Calculated properties

thermal ALD of CoSi2 on Si-terminated CoSi2(111) from Co(CH2CHCH2)(CO)3, then SiH2I2, doses: 10 Pa for 2 s then 100 Pa for 10 s, with 5 s purges by a mean-field microkinetic model on optB88-vdW//rev-vdW-DF2 (worse than guessing on published processes) (remark: this model missed its lab check; growth from the precursor alone may be false; the model has no sink for the precursor's carbon, so any that stays limits growth; self-limited growth, with solid C favoured) → net Co growth per cycle (300 °C) 0.69 atoms/nm², net Si growth per cycle (300 °C) 1.4 atoms/nm²